Computed values

trigonal MnBiSbO6 (space group P312) by HSE06 → volume 12.8 Å^3/atom
CsIS2O (space group Cm) by HSE06 → volume 31.6 Å^3/atom
monoclinic Ta6O (space group C2/m), biaxially strained by +2.4% in the (001) plane by SevenNet-0 (machine-learned potential) → volume 16.9 Å^3/atom
orthorhombic BaAgIn2Ge (space group Imm2) by r²SCAN (remark: doubtful: it relaxed to a cell whose proportions differ from the given one's by over 8%) → volume 26.3 Å^3/atom